DFT results

SF₆ adsorption on AlN(0001) covered by NH₂ on 0.75 and NH₃ on 0.25 of the top Al atoms, 1.00 intact molecules per nm² by rev-vdW-DF2//r2SCAN+rVV10 (remark: not checked against measurements; the slab has an unscreened polarization field) -> binding energy to the surface (negative if bound) -0.19 eV
atomic H adsorbed on bare Si(111), with adatoms and rest atoms (2×2), at an adsorbate coverage of 0.65 per square nanometre by r2SCAN+rVV10 (remark: this method missed its lab check; the gap nearly closes, so it's sensitive to the cell and method) -> binding energy to the surface (negative if bound) -3.23 eV, adsorption energy per half H₂ molecule consumed, free H₂ as reference -0.89 eV
N₂H₄ adsorbed on TiN(111) with a full monolayer of O at the next N lattice sites and 1/3 ML H bonded to the O, 1.08 intact molecules per nm² by rev-vdW-DF2 (remark: not checked against measurements; an idealized termination; at best metastable, as a reacted form is lower in r2SCAN+rVV10) -> binding energy to the surface (negative if bound) -0.85 eV
Al(CH3)2F adsorbed on Rh(211) by rev-vdW-DF2 (remark: this method missed its lab check; some starts fell apart, so it may be short-lived) -> ΔE_ads (negative for stable adsorption) -2.34 eV, formation energy (reference phases: Al(s), CH₄(g), HF(g), H₂(g)) -2.44 eV
NH3 adsorbed on bare amorphous Al2O3, coverage 0.90 per nm², intact by rev-vdW-DF2//r2SCAN+rVV10 (remark: not checked against measurements; one small patch, and a learned potential made the glass) -> binding energy to the surface (negative if bound) -1.49 eV
MoI₃ surface species on a Mo₅Si₃(110) slab with silicon termination by optB88-vdW//rev-vdW-DF2 (remark: the same calculation in rev-vdW-DF2 missed its lab check) -> ΔE_ads (negative for stable adsorption) -5.68 eV, E_f [reference phases: Mo(s), HI(g), H₂(g)] -5.09 eV
SiPh(OMe)3 adsorbed on Mo(110), with half a layer of O in threefold hollows (2×1), 0.55 intact molecules per nm² by rev-vdW-DF2 (remark: not checked against measurements) -> binding energy to the surface (negative if bound) -1.42 eV
atomic Cl adsorbed on fluorinated monoclinic HfO2(-111), with 18.3 F per nm², at an adsorbate coverage of 0.76 per square nanometre by HSE06-D3//r2SCAN+rVV10 (remark: not checked against measurements; the surface is metastable, as it has a lower form; a bond of the surface opens) -> binding energy to the surface (negative if bound) -0.38 eV, adsorption energy per half Cl₂ molecule consumed, free Cl₂ as reference 0.94 eV
SiMe3(OEt) adsorbed on bare Cu(111), 0.67 intact molecules per nm² by r2SCAN+rVV10 (remark: this method missed its lab check) -> binding energy to the surface (negative if bound) -0.81 eV
NbCl₅ on Ru(0001) bearing a (2×2) quarter layer of O at hcp sites, 0.99 intact molecules per nm² by r2SCAN+rVV10 (remark: not checked against measurements) -> binding energy to the surface (negative if bound) -3.39 eV
SiH₃(NiPr₂) on unpassivated C54-TiSi₂(001), 0.64 intact molecules per nm² by rev-vdW-DF2 (remark: not checked against measurements; the thin slab distorts; the surface is metastable, as it has a lower form; a bond of the surface opens) -> binding energy to the surface (negative if bound) -1.45 eV
Sn(NMe2)4 adsorbed on bare Si0.5Ge0.5(100), with buckled dimers (p(2×2)), coverage 0.82 per nm², intact by RPBE-D3//r2SCAN+rVV10 (remark: the same calculation in r2SCAN+rVV10 missed its lab check; one random arrangement of the alloy; at best metastable, as a reacted form is lower in r2SCAN+rVV10) -> binding energy to the surface (negative if bound) -1.37 eV
SiH₂I₂ on an amorphous SiO₂ film surface with [OH] = 4.1 nm⁻², 0.69 intact molecules per nm² by ωB97M-V//r2SCAN+rVV10 (remark: the same calculation in r2SCAN+rVV10 missed its lab check; one small patch, and a learned potential made the glass; the surface is metastable, as it has a lower form) -> binding energy to the surface (negative if bound) -0.75 eV
SiH3N(C(CH3)(NCH3))(CH3) adsorbed on Ru/Si-terminated CsCl-type RuSi(110) by rev-vdW-DF2 (remark: this method missed its lab check; some starts fell apart, so it may be short-lived) -> ΔE_ads (negative for stable adsorption) -2.29 eV, ΔE_form (ref. CH₄(g), NH₃(g), SiH₄(g), H₂(g)) 1.98 eV
AlCpI2 adsorbed on Al/Rh-terminated RhAl(110) by RPBE//rev-vdW-DF2 (remark: the same calculation in rev-vdW-DF2 missed its lab check; some starts fell apart, so it may be short-lived) -> ΔE_ads (negative for stable adsorption) -0.98 eV, formation energy (reference phases: Al(s), CH₄(g), HI(g), H₂(g)) 3.64 eV
AlCl adsorbed on Al/Co-terminated CoAl(110) by rev-vdW-DF2 (remark: this method missed its lab check) -> ΔE_ads (negative for stable adsorption) -2.99 eV, E_f [reference phases: Al(s), HCl(g), H₂(g)] -2.61 eV